Computed values

According to r2SCAN, Cd7S5Se2 in R3m has a lowest optical phonon frequency at Γ (imaginary shown as negative) of 20.73 cm⁻¹, a direction-averaged lattice contribution to the thermal conductivity at 300 K of 6.780 W m⁻¹ K⁻¹, a κ_ph(300 K) perpendicular to the c axis of 7.098 W m⁻¹ K⁻¹ and an average lattice thermal conductivity of the isotopically pure crystal at 300 K of 6.992 W m⁻¹ K⁻¹.
According to PBEsol+D3(BJ)-ATM, strontium orthogermanate in I4/mmm (+2% biaxial strain in the (001) plane) has a lowest optical phonon frequency at Γ (imaginary shown as negative) of 122.9 cm⁻¹, a relative permittivity ε_r (electronic contribution, averaged over directions) of 4.103, a directionally averaged long-wavelength refractive index of 2.026 and a n_e − n_o of -0.008.
At the HISS+SOC level, PtP2 in Pa-3 (on the lattice of PtAs2) shows a calculated VBM–CBM gap of 1.33 eV.
According to r2SCAN, PdSrZn in P-6m2 has a volumetric mass density of 5.990 g/cm^3, a mean NN distance of 2.797 Å, a cell parameter a of 4.386 Å, a lattice parameter c of 4.317 Å and a ⟨d_NN⟩ (Pd site, 3-fold coordination) of 2.532 Å.
At the PET-OMat-S+D3(BJ) (machine-learned potential) level, Li2BaSe2 in P-3m1 (remark: without LO-TO splitting) shows a highest Γ-point phonon frequency of 366 cm⁻¹.
According to r2SCAN, ClHK2S in P21/m (on the lattice of K2HSBr) has a lowest optical phonon frequency at Γ (imaginary shown as negative) of 56.54 cm⁻¹, a relative permittivity ε_r (electronic contribution, averaged over directions) of 2.381 and a directionally averaged long-wavelength refractive index of 1.543.
At the PET-MAD-S 1.6+D3(BJ) (machine-learned potential) level, Al2GaInN4 in Amm2 shows a lowest optical phonon frequency at Γ (imaginary shown as negative) of 115.4 cm⁻¹.
According to N12, AsBi2In4P in I-4 (remark: without LO-TO splitting) has a highest Γ-point phonon frequency of 293 cm⁻¹.
According to r2SCAN, As2Ga2In3P3 in Imm2 (+2% biaxial strain in the (001) plane, other dimensions held) has a lowest optical phonon frequency at Γ (imaginary shown as negative) of 52.80 cm⁻¹.
At the r2SCAN+D3(BJ) level, GaN6Sc3Y2 in P3m1 (on the lattice of Sc3In2GaN6) shows a total (electronic + ionic) dielectric constant of 11.9.
At the r2SCAN level, Cs4KF5 in I4 shows an E_form of -2.86 eV per atom.
At the PBEsol level, CaH6LuNa in P-6 (at 2.5 GPa) shows a cell volume per atom of 10.1 A^3/atom.
At the r2SCAN level, ordered Mg0.5Hg0.5Se in R-3m shows a total (electronic + ionic) dielectric constant of 9.0.
At the r2SCAN level, Ba4Tl3InP4 in Cm shows a hole eff. mass (directional harmonic avg.) of 0.517 m0.
At the DSH level, AsGaIn4P4 in I-4m2 (at 2 GPa) shows a calculated E_g^dir of 1.492 eV.
According to HSE06, CuTa2V3 in R-3m has an E_form of 0.01 eV per atom.